First-principles data

Compound & Space group & Case & Theory & Remark & Result \\
\hline
MgSc₂Br₆ & No. 12 & free-standing 2D crystal, 1 layer & optB88-vdW & doubtful: it includes the strain energy of another functional's geometry & formation energy -1.8 eV per atom \\
Ta3TiC4 & R-3m & (11-20) surface, 7.8 Å film & HSE06 & - & theoretical band gap E_g 0.0 eV \\
Ba₂SrIn₂As₄ & No. 2 & neutral Ba vacancy (V_Ba), 36-atom cell & rev-vdW-DF2 & - & theoretical HOMO-LUMO energy gap ΔE_HL 0.000 eV \\
FeAlF₆ & No. 163 & neutral Al-on-Fe antisite defect (Al_Fe), 48-atom cell & LDA & - & total magnetization of the cell 25 Bohr magnetons; largest local magnetic moment (spin contribution) 4.304 Bohr magnetons \\
MnAu₈Cu₂ (110) surface & No. 12 & 7.7 Å film & PET-OMat-S (machine-learned potential) & - & surface formation energy 1.1 J/m² \\
Ti₂V₂C₃ (001) surface & No. 12 & 4.9 Å film & HSE12s & - & theoretical band gap E_g 0.0 eV \\
PtNi12Sb3 & P4/mmm & Co substituting for Ni (site 5 of 5), 8.33% Co & BEEF-vdW & - & density of states within about 0.4 eV of the Fermi energy 1.189 states/eV per atom; degree of spin polarisation around E_F -13.48 %; total magnetization of the cell 1.509 Bohr magnetons; largest local magnetic moment (spin contribution) 0.367 Bohr magnetons \\
SrH₂S₂ & No. 164 & free-standing 2D crystal, 4 layers & BEEF-vdW & - & ionization potential 5.6 eV \\